DFT results

Task: estimate the PBE result for Gd2SeP (R-3m, no. 166) (under biaxial strain of +1.5% in the (0001) plane, other dimensions fixed).
Answer: calculated energy gap 0.0 eV

Q: What does PBEsol give for Y4Te2Se (R-3m, no. 166)?
A: The formation energy from the elements is -1.3 eV per atom.